| formula | symmetry | method | result |
|---|---|---|---|
| C9H21Cl2N3OPt | P-1 | r²SCAN+SOC | VB spin splitting 0.00 meV; linear spin-splitting coefficient for holes 0.00 eV Å; energy separation of the spin-split conduction bands 0.00 meV; spin-splitting coefficient α_CB 0.00 eV Å |
| Sn(BF4)I | C2/m | r²SCAN+SOC | VB spin splitting 0.00 meV; linear spin-splitting coefficient for holes 0.00 eV Å; energy separation of the spin-split conduction bands 0.00 meV; spin-splitting coefficient α_CB 0.00 eV Å |
| FrSbCl4 | C2/m | r²SCAN+SOC | VB spin splitting 0.00 meV; linear spin-splitting coefficient for holes 0.00 eV Å; energy separation of the spin-split conduction bands 0.00 meV; spin-splitting coefficient α_CB 0.00 eV Å |
| LiRaYS3 | Cmcm | r²SCAN+SOC | VB spin splitting 0.00 meV; linear spin-splitting coefficient for holes 0.00 eV Å; energy separation of the spin-split conduction bands 0.00 meV; spin-splitting coefficient α_CB 0.00 eV Å |
| Ba2OBr2 | Ibam | r²SCAN+SOC | VB spin splitting 0.00 meV; linear spin-splitting coefficient for holes 0.00 eV Å; energy separation of the spin-split conduction bands 0.00 meV; spin-splitting coefficient α_CB 0.00 eV Å |
| TlLaSnBr6 | P-31c | r²SCAN+SOC | VB spin splitting 0.00 meV; linear spin-splitting coefficient for holes 0.00 eV Å; energy separation of the spin-split conduction bands 0.00 meV; spin-splitting coefficient α_CB 0.00 eV Å |
| AgC2N3 | P3121 | r²SCAN+SOC | VB spin splitting 4 meV; linear spin-splitting coefficient for holes 0.08 eV Å; energy separation of the spin-split conduction bands 0.00 meV |
| NaLiSnSe2 | C2/m | r²SCAN+SOC | VB spin splitting 0.00 meV; linear spin-splitting coefficient for holes 0.00 eV Å; energy separation of the spin-split conduction bands 0.00 meV; spin-splitting coefficient α_CB 0.00 eV Å |
| ThTe3 | P2_1/m | r²SCAN+SOC | VB spin splitting 0.00 meV; linear spin-splitting coefficient for holes 0.00 eV Å; energy separation of the spin-split conduction bands 0.00 meV; spin-splitting coefficient α_CB 0.00 eV Å |
| lawsonite (CaAl2Si2O7(OH)2·H2O) | Cmcm | r²SCAN+SOC | VB spin splitting 0.00 meV; linear spin-splitting coefficient for holes 0.00 eV Å; energy separation of the spin-split conduction bands 0.00 meV; spin-splitting coefficient α_CB 0.00 eV Å |
| Ba2YF7 | C2/c | r²SCAN+SOC | VB spin splitting 0.00 meV; linear spin-splitting coefficient for holes 0.00 eV Å; energy separation of the spin-split conduction bands 0.00 meV; spin-splitting coefficient α_CB 0.00 eV Å |
| C22H24CdCl2N8O2S2 | P-1 | r²SCAN+SOC | VB spin splitting 0.00 meV; linear spin-splitting coefficient for holes 0.00 eV Å; energy separation of the spin-split conduction bands 0.00 meV; spin-splitting coefficient α_CB 0.00 eV Å |